DFT results

When a surface Ga atom (bonded to 4 O, and to N of the adsorbate; 0.9 Å below the adsorbate-free surface's top heavy atom) beside intact adsorbed SiH(NMe2)3 on amorphous InGaZnO4 with 6.9 OH groups/nm² (adsorbed at a surface density of 0.86 × 10¹⁴ per cm²) is calculated with r2SCAN ΔSCF on r2SCAN+rVV10 geometries (remark: its lab check passed, but had no case like this; one small patch, and a learned potential made the glass; the surface is metastable, as it has a lower form; its calibration, in a metal, may not carry over; at best metastable, as a reacted form is lower), the Ga 2p3/2 XPS peak position on a binding-energy scale zeroed at the adsorbate-free surface's vacuum level and calibrated with one measured line is 1121.90 eV.

We ran PBEsol ΔSCF on r2SCAN+rVV10 geometries on a surface Ga atom (bonded to 3 N and 2 F; 1.8 Å below the surface's top heavy atom; one of 3 alike) of GaN(0001), with three F for every four top Ga atoms (remark: its lab check passed, but had no case like this; the slab has an unscreened polarization field; its calibration, in a metal, may not carry over) and found that its Ga 2p3/2 BE (vs. E_vac, one-point calibration to experiment) is 1124.57 eV.

When a surface Ga atom (bonded to 3 O, and to Cl of the adsorbate; 0.1 Å below the adsorbate-free surface's top heavy atom; one of 2 alike) beside the adsorbed product of the step MoO2Cl2 → MoO2Cl* + Cl* on β-Ga2O3 (010) surface without adsorbates (adsorbed at a surface density of 0.73 × 10¹⁴ per cm²) is calculated with HSE06 ΔSCF on r2SCAN+rVV10 geometries (remark: its lab check passed, but had no case like this; the surface is metastable, as it has a lower form; its calibration, in a metal, may not carry over; the product may have lower forms), the Ga 2p3/2 XPS peak position on a binding-energy scale zeroed at the adsorbate-free surface's vacuum level and calibrated with one measured line is 1123.89 eV.

We ran PBEsol ΔSCF on r2SCAN+rVV10 geometries on a Ga atom (bonded to 3 O of the surface) of the adsorbed product of the step O-H* + (O)2GaEt* → (O)3Ga* + C2H6 (earlier: GaEt3 binds at O-H and loses Et as C2H6, then the grafted group loses Et as C2H6 to another O-H) on amorphous SiO2 with 4.1 OH groups/nm² (adsorbed at a surface density of 0.69 × 10¹⁴ per cm²) (remark: its lab check passed, but had no case like this; one small patch, and a learned potential made the glass; the surface is metastable, as it has a lower form; its calibration, in a metal, may not carry over; the product may have lower forms) and found that its Ga 2p3/2 XPS peak position on a binding-energy scale zeroed at the adsorbate-free surface's vacuum level and calibrated with one measured line is 1125.02 eV.